{"formula": "V_O–2H complex near the interface of a-HfO2 on a-InGa3Zn2O8", "case": "d_int = 0.7 Å (in a-InGa3Zn2O8, from interface #1)", "xc": "r²SCAN", "remark": "one site in one model; a metastable level in HSE06; the glass itself may hold the carrier; the passivant doesn't stay bonded at the defect; the same calculation in HSE06 missed its lab check", "(+3/+2) charge transition level above the a-InGa3Zn2O8 VBM [eV]": 0.62}
{"formula": "Ag interstitial near the amorphous Al2O3/amorphous InGa3Zn2O8 interface", "case": "located 1.5 Å inside the amorphous InGa3Zn2O8 layer from interface 2, coordinated by 4 O at charge +3 and by 3 O + 1 Zn at charge +1", "xc": "HSE", "remark": "one site in one model; a metastable level; the glass itself may hold the carrier; includes a wider rearrangement of the stack; the defect moves or rebonds away from this site; not converged with the cell's size", "(+3/+1) charge transition level above the a-InGa3Zn2O8 VBM [eV]": 0.80}